[HSE] FeCoHfSi2 (I-4m2), (100) surface, 3.8 Å film: net magnetization = 0.60 μ_B/atom
[r²SCAN] Au3Ti2 (P4/nmm), (100) facet, 6.7 Å film: net magnetization = 0.25 μ_B/atom
[r²SCAN+D3(BJ)-ATM] V2Ti2O7 (C2/m), (010) surface, 4.3 Å film: net magnetization = 0.36 μ_B/atom
[HSEsol] RbCrCl3 (C2/c), (100) surface, 12.0 Å film (remark: not the ground state): net magnetization = 0.80 μ_B/atom
[r²SCAN] CrHf2N3 (Immm), (001) facet, 9.2 Å film: net magnetization = 0.58 μ_B/atom
[rVV10] Ge2Rh2U (P4/nmm), (100) facet, 8.3 Å film (remark: not the ground state): net magnetization = 0.39 μ_B/atom
[PBEsol+SOC] Ba2EuO6Re (Fm-3m) (remark: not the ground state): net magnetization = 0.67 μ_B/atom
[GGA-PBEsol] L21 Co2GaNb, (110) facet, 6.2 Å film: net magnetization = 0.02 μ_B/atom
[GGA-PBEsol] Co2Sb2Sr (I4/mmm), (101) facet, 8.0 Å film: net magnetization = 0.07 μ_B/atom
[mTASK] Fe3PdPt2 (P2/m), (001) facet, 19.6 Å film: net magnetization = 1.83 μ_B/atom
[HSEsol] CoIr2Ni (I-4m2), (100) facet, 5.4 Å film: net magnetization = 0.93 μ_B/atom
[r²SCAN] F6KMnRb (F-43m), (110) facet, 5.9 Å film: net magnetization = 0.33 μ_B/atom
[MS-PBEl] Fe2Pt3 (Fdd2): net magnetization = 1.48 μ_B/atom
[GGA-PBEsol] MnSi2 (I4/mmm), (001) facet, 11.0 Å film: net magnetization = 0.11 μ_B/atom
[GGA-PBEsol] Al8Fe3La4Ni4Ru (I-42m): net magnetization = 0.13 μ_B/atom
[HSEsol] MnRh2Al3 (P4/mmm): net magnetization = 0.48 μ_B/atom
[LDA] Ag2Au6Mn (C2/m), (100) facet, 8.6 Å film: net magnetization = 0.49 μ_B/atom
[GGA-PBEsol] Cl5Cs2IrO (Cmcm): net magnetization = 0.22 μ_B/atom
[HISS] HgTi (P4/mmm) (remark: doubtful): net magnetization = 0.62 μ_B/atom
[r²SCAN] Gd2O3, (11-20) film, about 7 Å thick: net magnetization = 2.80 μ_B/atom
[vdW-DF2] MnSe4Ti (C2/m), sheet, 2 layers: net magnetization = 0.47 μ_B/atom
[GGA-PBEsol] Mn2Ga2Sn (P-3m1), (0001) surface, 5.0 Å film: net magnetization = 1.43 μ_B/atom
[GGA-PBEsol] Fe4NiPt3 (P4/mmm), (110) facet, 5.6 Å film: net magnetization = 1.75 μ_B/atom
[LDA] double perovskite CoO6Sr2W (I4/m), (100) facet, 5.5 Å film (remark: not the ground state): net magnetization = 0.30 μ_B/atom